Computed values

formula; case; functional; remark; result
hydroxylated monoclinic HfO2(001), with 7.6 bridging OH per nm²; etch step *Hf + *OH + HF(g) + NH3(g) → *Hf-F + H2O(g) + NH3(g) (HF turning OH into H2O, with NH3 as the proton's relay), 1.06 nm² cell; RPBE//r²SCAN+rVV10; "not checked against measurements; a better way to the gas may need less; the product is barely a minimum"; combined desorption energy of the two gas-phase products 0.76 eV
α-cristobalite SiO2(101) at 4.9 NH2/nm²; "etch step (*O)SiF3 + HF(g) + NH3(g) → *OH + NH3(g) + SiF4(g) (HF breaking the last Si-O back bond, with NH3 as the proton's relay; once the site has reacted with 2 HF), 1.63 nm² supercell"; RPBE//r²SCAN+rVV10; "not checked against measurements; a better way to the gas may need less; the surface is metastable, as it has a lower form"; E_des (both gaseous products together) 0.16 eV